crystal  space group  case  theory  remark  result
ordered Ge0.5Sn0.25Si0.25O2  P-1, no. 2  -  r2SCAN+D3(BJ)  -  calculated band gap 2.6 eV
TiSnS4  P2_1/c, no. 14  (001) surface, 6.1 Å thick film  HSE  doubtful: the cells may differ in a second way, such as a distortion that only some of them made, so their differences needn't come from the stated change  calculated minimum direct band gap 1.841 eV
La4MnOS6  P6_3mc, no. 186  neutral missing S atom (V_S) (3-fold site), calculated in a cell of 24 atoms  r²SCAN  not the ground state  net magnetic moment of the simulation cell (spin only) 10 Bohr magnetons; highest spin moment of any atom 4.360 Bohr magnetons
La2Ni2Ag  P4/mbm, no. 127  (101) surface, 11.8 Å thick film  HSE  -  work function 2.7 eV